First-principles data

formula	case	method	remark	result
CH₃OH* dissociation to CH₃* + OH* on Ru(101̄5) with 1.8 acac/nm² preadsorbed	1.69 nm² cell, acac: acetylacetonate	optB88-vdW//rev-vdW-DF2	the same calculation in rev-vdW-DF2 missed its lab check on clean surfaces' barriers; the barrier may be too high, as the path starts above the reactants' lowest state	activation barrier from the adsorbed reactant 1.87 eV; reverse activation barrier from the separately adsorbed products 2.85 eV; energy of the transition state relative to the gas-phase reactant 0.44 eV
reaction iPr-amd* → CH3CH(CH3)NC(CH3)NC(CH3)CH3* + H* on Al-terminated Ni2Al3(10-11)	iPr-amd: N,N'-diisopropylacetamidinate	optB88-vdW//rev-vdW-DF2	the same calculation in rev-vdW-DF2 missed its lab check	activation barrier from the adsorbed reactant 1.06 eV
elementary step NH₂N* + * → NH₂* + N* on Ir(100)	-	RPBE//rev-vdW-DF2	-	activation barrier from the adsorbed reactant 0.66 eV
decomposition of chemisorbed or physisorbed RuF₃ to surface-bound RuF₂ and F on Al/Ru-terminated RuAl(110)	-	rev-vdW-DF2	this method missed its lab check; further bonds break past the saddle	activation barrier from the adsorbed reactant 0.59 eV
dissociation of adsorbed SiH₃N(CH₃)₂ into adsorbed SiH₂N(CH₃)₂ and H on PF₃-precovered Co/Si-terminated CoSi(100) (4.3 PF₃/nm²)	slab area 1.17 × 10⁻¹⁴ cm² per cell	rev-vdW-DF2	this method missed its lab check on clean surfaces' barriers; an adsorbed state may be short-lived	activation barrier from the adsorbed reactant 0.16 eV
Si₃H₈* dissociation into SiH₃SiHSiH₃* and H* on the Si-terminated (112) surface of tetragonal MoSi₂ with 5.6 preadsorbed I atoms per nm²	slab area 1.24 × 10⁻¹⁴ cm² per cell	r²SCAN+rVV10//rev-vdW-DF2	the same calculation in rev-vdW-DF2 missed its lab check on clean surfaces' barriers; the surface itself rearranges; the barrier may be far too high, as the path may not begin at the reactant's lowest pose; the layer rearranges into a higher form than its reference, and a lower one may exist; the search may have missed a lower arrangement of the layer	activation barrier from the adsorbed reactant 1.28 eV
the reaction ZrF3* → ZrF2* + F* on Al-terminated D023-ZrAl3(110)	-	RPBE//rev-vdW-DF2	-	activation barrier from the adsorbed reactant 0.63 eV
elementary step Hf(N(CH₃)₂)2(NH₃)* → Hf(N(CH₃)₂)2* + NH₃* on the Hf/N-terminated HfN(100) surface	-	RPBE//rev-vdW-DF2	only an estimate, as no saddle converged	activation barrier from the adsorbed reactant 0.87 eV
elementary step COOH* → CO₂* + H* on CO-covered Rh(211) with 5.6 preadsorbed CO per nm²	slab area 1.07 × 10⁻¹⁴ cm² per cell	RPBE//rev-vdW-DF2	the barrier may be too high, as the path starts above the reactants' lowest state	activation barrier from the adsorbed reactant 1.14 eV; reverse activation barrier from the separately adsorbed products 1.43 eV
reaction MoHCp(CO)3* → MoHCp(CO)2* + CO* on Mo(110) precovered with 11.4 H per nm²	slab area 1.75 × 10⁻¹⁴ cm² per cell	RPBE//rev-vdW-DF2	it may split as it lands; the saddle has no imaginary mode on a rigid slab; DFT didn't follow the whole path; the saddle is mainly another motion than the bond's breaking; the top lies below the separated reactants or products	activation barrier from the adsorbed reactant -0.03 eV
loss of one Br atom from adsorbed SiBr₃ to the surface, forming SiBr₂* and Br*, on Si-terminated Mo₅Si₃(110)	-	RPBE//rev-vdW-DF2	further bonds break past the saddle	activation barrier from the adsorbed reactant 0.10 eV
the reaction Al(N(CH3)2)(Me-amd)* → Al(Me-amd)* + N(CH3)2* on Al/Cu-terminated η2-CuAl(001) (axes b < c < a)	Me-amd: N,N'-dimethylacetamidinate	RPBE//rev-vdW-DF2	the barrier may be too low, as DFT didn't follow the whole path	activation barrier from the adsorbed reactant 1.54 eV